According to WC, a Ni_{Co} center (next to 12 Co) in CuCo3 (P-6m2, no. 187) (dopant: Ni, 16.7%) has a mean density of states in a window of roughly ±0.4 eV centred on E_F of 1.030 states/eV per atom, an electron spin polarization in an energy window around E_F of -63.27 %, a cell spin magnetic moment of 8.849 μ_B and a maximum local spin moment of 1.717 μ_B.